At the RPBE level, an ordered alloy formed by replacing 1 out of every 16 C atoms with N in C (space group Fd-3m) (charge-neutral C15N cell with R3m symmetry, sheared on the (111) plane in the [11-2] direction, remaining stresses relaxed to zero) (remark: not checked against measurements; may be of another magnetic state; the pure host may fail in another way; the cell distorts with no load, and only one orientation of that was followed; earlier instabilities weren't tested) shows a change in ideal shear strength relative to the pure host of -67.0 %. According to DFT (PBEsol), an ordered alloy formed by replacing 1 out of every 8 In atoms with C in InP (space group F-43m) (charge-neutral In7CP8 cell with F-43m symmetry, sheared on the (111) plane in the [11-2] direction, remaining stresses relaxed to zero) (remark: not checked against measurements; the pure host may fail in another way; earlier instabilities weren't tested) has a change in ideal shear strength relative to the pure host of -51.7 %.